Simulation summary

With revTPSS, we obtain for Mg₂CdZnO₄ [R-3m] a calculated smallest direct gap of 1.820 eV.
With HSE03, we obtain for CsK₅Bi₂ [P3m1] a volume of 48.1 Å³ per atom.
With r2SCAN, we obtain for HfCuAg₃Zn [R3m] a volume of 16.9 Å³ per atom.
Calculations on Y₂PtAg [Fm-3m] with PBEsol yield a volume of 21.5 Å³ per atom.